DFT results

| Crystal | System | Theory | Calculated largest gap near EF [eV] | Calculated ε(lowest unoccupied) − ε(highest occupied) [eV] | Total spin moment ms of the cell [μ_B] | Largest atomic spin magnetic moment [μ_B] |
|---|---|---|---|---|---|---|
| H3OBr | neutral H vacancy in a sheet, 35-atom cell | HISS | 3.904 | 2.552 | 1 | 0.479 |